DFT results

Formula; Space group; Method; Result
CaH₂O₄Sn; P2₁/c, No. 14; PBE; average volume per atom 11 Å3/atom
manaksite (KMnNaO₁₀Si₄); -; r²SCAN+U; calculated bandgap energy 3.2 eV
AsBaCd; Cmcm, No. 63; r2SCAN; average volume per atom 33 Å3/atom
BaCaGe; Pnma, No. 62; HSE06; average volume per atom 34 Å3/atom